According to rigid-ion Morse (force field), ordered Ge₀.₂₅Sn₀.₅Si₀.₂₅O₂ (space group Pmmm, #47) has a Hill shear modulus of 122.3 GPa, a VRH Young's modulus of 316.0 GPa, a highest zone-center phonon frequency of the computed cell of 937.1 cm⁻¹ and a mixing enthalpy with respect to Pmmm GeSi₃O₈ and Pmmm GeSn₃O₈ of 28.24 meV atom⁻¹.
At the HSE06@PBE level, a neutral Te vacancy in a sheet of WSeTe (36-atom cell) (remark: doubtful) shows an E_vac − E_VBM of 5.47 eV.
At the r²SCAN level, Zr replacing vanadium in C1 Ta1 V1 (space group P3̄m1, #164) (1/8 substitution) shows an a of 3.041 angstrom, a cell length c of 9.581 angstrom, an average distance from the dopant site to its 3 nearest neighbors of 2.232 angstrom and a ΔV/V (per-atom volumes) of 3.022 %.
At the PBEsol level, a neutral Sn vacancy in SnSiO4 (space group P-421m) (24-atom cell, from the pure elements) (remark: doubtful: the cell isn't fully relaxed) shows an energy of formation of 10.34 eV.